Computed values

* CdZn₅MgO₇ (space group Cm): DFT (PBEsol) bulk modulus 134 GPa
* ordered In₀.₂₅Ga₀.₇₅Sb₀.₅As₀.₅ (space group Pmm2): SevenNet-0 (machine-learned potential) energy of formation -0.2 eV/atom
* HfCdO₃ (space group R3c): DFT-LDA volume 12 Å³/atom
* VTlK₂Se₄ (space group I4̄2m), 1 GPa: DFT (PBEsol) volume 28 Å³/atom
* ordered Hf₁.₅Zr₀.₅CS (space group P3m1): LAK (remark: doubtful: it includes the strain energy of another functional's geometry) energy of formation -1.4 eV/atom
* CdLi₂Br₄ (space group P4̄2m): MACE-MPA-0 (machine-learned potential) elastic constant C44 9.79 GPa, Poisson's ratio (Hill average) 0.304, longitudinal speed of sound in a polycrystal 2.371 km/s, transverse speed of sound in a polycrystal 1.258 km/s, elastic Debye temperature 133.1 K
* RbKF2 (space group Fm-3m): HSE06 hybrid DFT density 3.667 g/cm³, mean distance to the nearest neighbour 2.881 Å, lattice constant a 6.653 Å, mean distance from the F site to its 8 nearest neighbours 2.881 Å
* AuRbSeTe₂ (space group C2/c): r2SCAN+D3(BJ)-ATM (remark: doubtful) mean electronic relative permittivity 9.017, long-wavelength refractive index (mean over directions) 3.003
* Fe5Ni (space group P4/mmm): PET-OMat-S (machine-learned potential) (remark: not the ground state) energy of formation 0.1 eV/atom
* ScB2C2 (space group I4/mcm): HSE06 hybrid DFT volume 9 Å³/atom
* Sn₃AlC₃N (space group Pm): HISS volume 14 Å³/atom
* ordered PbHf₀.₅Zr₀.₅O₃ (space group P1): DFT-LDA (remark: doubtful: the cells may differ in a second way, such as a distortion that only some of them made, so their differences needn't come from the stated change) calculated band gap 2.5 eV
* Mg4NbSO4 (space group I4/m): HSE06 hybrid DFT density of states within about 0.4 eV of the Fermi level 0.287 states/eV per atom, energy of mixing from Mg4NbO5 and Mg4NbS5 in the I4/m structure 131.7 meV/atom
* ordered KBr₀.₇₅Cl₀.₂₅ (space group Imm2): DFT (PBEsol) hole mass (harmonic mean over directions) 1.635 m_e, shear modulus (Hill average) 3.26 GPa, Young's modulus (Hill average) 8.99 GPa, highest zone-centre vibration of the computed cell 143.6 cm⁻¹, energy of mixing from KCl and KBr in the P63/mmc structure 3.565 meV/atom, Poisson's ratio (Hill average) 0.377
* Bi₃In₂SbTe₂ (space group P1): HSE06 hybrid DFT density of states within about 0.4 eV of the Fermi level 0.248 states/eV per atom
* IrMo₃Zr₂ (space group R3̄m): DFT (PBEsol) (remark: without LO-TO splitting) top optical phonon 308 cm-1
* Lu₂MgGeO₆ (space group R3̄): DFT (PBEsol) lowest optical phonon at the zone centre (negative if imaginary) 98.40 cm⁻¹, mean electronic relative permittivity 4.243, mean lattice thermal conductivity at 300 K 2.724 W/(m K), lattice thermal conductivity across the c axis at 300 K 3.025 W/(m K), lattice thermal conductivity along the c axis at 300 K 2.124 W/(m K), mean lattice thermal conductivity at 300 K with a single isotope of each element 2.737 W/(m K)
* Ba5Sb2OTe (space group P4/mmm), on the lattice of Ba5Sb2OSe: HSE06 hybrid DFT (remark: without LO-TO splitting) top optical phonon 236 cm-1
* InAsO4 (space group Cmcm), on the lattice of InVO4: r2SCAN meta-GGA calculated band gap 2.1 eV
* hexagonal Al₄SiC₄, -0.75% isotropic strain within the (0001) plane: HSE06 hybrid DFT (remark: without LO-TO splitting) top optical phonon 926 cm-1
* Al₄NPAs₂ (space group P4̄2m), -2% isotropic strain within the (001) plane: DFT (PBEsol) volume 18 Å³/atom
* SnHgSr (space group P6₃mc): rev-vdW-DF2 volume 30 Å³/atom
* Ge5SSe2Te2 (space group R3m), +2% biaxial strain in the (0001) plane: r2SCAN meta-GGA lattice constant a 4.084 Å, lattice constant c 52.24 Å, density 5.337 g/cm³, mean distance to the nearest neighbour 2.710 Å, shortest distance from Te to its first shell of neighbours 2.794 Å, longest distance from Te to its first shell of neighbours 3.266 Å
* CuRh₂Hf (space group P4/mmm): optPBE-vdW elastic Debye temperature 344.9 K